Calculated properties

formula & system & theory & remark & median energy of the non-lowest sites above the most stable [eV] \\
\hline
one argon atom introduced into the amorphous Ta$_{36}$Si$_{14}$N$_{50}$ structure & average over simulation cells & r2SCAN on a learned potential's geometries & a learned potential made the glass; too high, as those sites weren't relaxed in DFT & 4.79 \\